First-principles data

Formula  Case  Functional  Remark  Bader effective charge of platinum in the ground state [e]  QTAIM charge of Pt in the presence of the core hole, including the hole's charge [e]
adsorbate-free Pt(111)  surface Pt atom (bonded to 3 Pt, and to 2 C and Al of the adsorbate; 1.8 Å above the adsorbate-free surface's top heavy atom) beside the adsorbed product of the step AlMe2* → AlMe* + Me* (earlier: AlMe3 monomer dissociates at its bond to Me), coverage 0.94 per nm²  r2SCAN on r2SCAN+rVV10 geometries  one Me had left the Al atom beforehand, which the equation doesn't show; the program warned about the relaxation's electronic state; the product may have lower forms  -0.24  -0.15